Formula	Theory	Result
adsorbed NH3 on Si-terminated CoSi2(111)	rev-vdW-DF2	zero-point energy change on adsorption 0.11 eV; net Bader charge on the adsorbate 0.02 e; work function change on adsorption (one adsorbate per 1.12 nm²) -1.06 eV; highest harmonic wavenumber of the adsorbate 3398 cm-1
cyclo[CH(SiI3)CHCHCHCH] adsorbed on Si-terminated MnP-type RhSi(011) (axes b < a < c)	rev-vdW-DF2	zero-point energy change on adsorption 0.01 eV; net Bader charge on the adsorbate -1.16 e; work function change on adsorption (one adsorbate per 1.58 nm²) -0.18 eV; highest harmonic wavenumber of the adsorbate 3105 cm-1
adsorbed SiFI3 on Si-terminated TaSi2(10-12)	rev-vdW-DF2	zero-point energy change on adsorption 0.01 eV; net Bader charge on the adsorbate -0.01 e; work function change on adsorption (one adsorbate per 1.53 nm²) 0.05 eV; highest harmonic wavenumber of the adsorbate 856 cm-1
SiCl2I2 adsorbed on Si-terminated ZrSi2(021) (axes c < a < b)	rev-vdW-DF2	zero-point energy change on adsorption -0.01 eV; net Bader charge on the adsorbate -0.31 e; work function change on adsorption (one adsorbate per 0.92 nm²) -0.08 eV; highest harmonic wavenumber of the adsorbate 509 cm-1
adsorbed Al(C2H5)2Cl on Al-terminated RuAl(100)	rev-vdW-DF2	zero-point energy change on adsorption 0 eV; net Bader charge on the adsorbate -0.43 e; work function change on adsorption (one adsorbate per 1.07 nm²) 0.16 eV; highest harmonic wavenumber of the adsorbate 2987 cm-1
cyclo[CH(CH3)CH2CH2CH2CH2] adsorbed on Sc/Si-terminated ScSi(010) (axes c < a < b)	rev-vdW-DF2	zero-point energy change on adsorption 0.02 eV; net Bader charge on the adsorbate -0.16 e; work function change on adsorption (one adsorbate per 1.16 nm²) -0.41 eV; highest harmonic wavenumber of the adsorbate 3004 cm-1
CuF adsorbed on Cu(111)	rev-vdW-DF2	zero-point energy change on adsorption 0.02 eV; net Bader charge on the adsorbate -0.36 e; work function change on adsorption (one adsorbate per 0.9 nm²) 0.19 eV; highest harmonic wavenumber of the adsorbate 380 cm-1
Mo/N-terminated β-Mo2N(001) with adsorbed CH3CH(CH3)CH3	rev-vdW-DF2	zero-point energy change on adsorption -0.02 eV; net Bader charge on the adsorbate -0.05 e; work function change on adsorption (one adsorbate per 1.08 nm²) -0.47 eV; highest harmonic wavenumber of the adsorbate 3006 cm-1